Computed values

Q: What does PBEsol on HSE06 geometries give for the aluminum-aluminum pair (Al_Zr–Al_Zr) in m-ZrO2 (charge -1, spin 1/2, about C1 symmetry, nucleus: Zr with 7 O at 2.03 to 2.33 Å, 2.22 Å from the atom with the most spin) (remark: this charge is never the stable one; the isotropic part lacks core polarization)?
A: The ⁹¹Zr anisotropic hyperfine coupling constant b (A∥ = a + 2b) is -1.55 MHz.